{"compound": "Ga2CrMn", "space_group": "Fm-3m", "system": "[110], [001] shear strain component = +2.25%", "method": "PBE", "magnetic moment [μB/atom]": 1.08}
{"compound": "Pt3Co5Ni2", "space_group": "P3m1", "method": "r2SCAN", "magnetic moment [μB/atom]": 1.16}
{"compound": "Rh8Gd2SrB6", "space_group": "Fmmm", "method": "PBE+U", "magnetic moment [μB/atom]": 0.84}
{"compound": "Y3TiO6", "space_group": "P-62m", "system": "+0.75% biaxial strain in the (0001) plane", "method": "PBEsol", "magnetic moment [μB/atom]": 0.08}